First-principles data

RuZn in Pm-3m
functional: GGA-PBEsol
mean atomic volume: 13 Å³ per atom

Ba2MnP2O8 in C2/m, +1.6% biaxial strain in (001), no Poisson relaxation
functional: PBEsol+DMFT
theoretical E_gap: 4.7 eV

MnFe2Pt2Co in P4/mmm
functional: AM05
mean atomic volume: 13 Å³ per atom

Ag3Cu2NiIn2 in R3m, at 5 GPa
functional: r²SCAN
unit-cell parameter a: 4.417 Å
unit-cell parameter c: 21.82 Å
theoretical density: 9.988 g/cc
⟨dNN⟩: 2.598 Å
shortest Ag–neighbor distance in the first coordination shell: 2.656 Å
first-shell Ag bond distance (max.): 3.200 Å

HgIn4Sb4S in R3m
functional: r²SCAN
mean atomic volume: 34 Å³ per atom

MnFeIr2Co2In2 in P-4m2, P-4m2-ordered, unlike-pair fraction 33%
functional: GGA-PBEsol
theoretical E_gap: 0.0 eV

Zr3Ta5Si8 in Pm
functional: SCAN
density of electronic states g(E) within roughly 0.4 eV on either side of the Fermi level: 0.447 states/eV per atom

HfPd2In in P4/mmm
functional: LDA
mean atomic volume: 17 Å³ per atom